{"compound": "clean Cu(111) surface after addition of 4.6 O/nm²", "system": "recoil ejection of CuO from the surface, outward-normal kick to the whole CuO group incl. shared ligands, 9 Cu-Cu and 2 O-Cu bonds to the surface, Cu 1.10 Å below the highest atom, 0.66 nm² cell, 0 K, single trajectory at 7.869 eV recoil", "method": "r2SCAN molecular dynamics", "magnetic moment within the CuO's atomic spheres (at 13.34 fs) [μB]": 0.00, "magnetic moment within the CuO's atomic spheres (at 26.01 fs) [μB]": 0.00, "magnetic moment within the CuO's atomic spheres (at 41.71 fs) [μB]": 0.00, "magnetic moment within the CuO's atomic spheres (at 61.47 fs) [μB]": 0.00, "magnetic moment within the CuO's atomic spheres (at 81.3 fs) [μB]": 0.00, "magnetic moment within the CuO's atomic spheres (at 99.22 fs) [μB]": 0.00}